Calculated properties

Within HSE06 (partly with r2SCAN force constants) + T-matrix and Boltzmann transport, La on Mg's site in MgO (Fm-3m) (charge +1, no free-carrier scattering, 1e20 defects/cm³) (remark: the same calculation in r2SCAN missed its lab check on dopants that give free carriers; the defect's scattering is probably a little low) is found to have a phonon thermal conductivity degradation (T = 300 K) of 37 % and an additional thermal resistivity at 300 K of 11 m K/kW.
Within optB88-vdW//rev-vdW-DF2, CO_ads on molybdenum (111) (remark: the same calculation in rev-vdW-DF2 missed its lab check) is found to have an energy of adsorption (negative = exothermic) of -1.92 eV and a ΔE_form with CH4, H2O and H2 gases as the energy reference of 0.71 eV.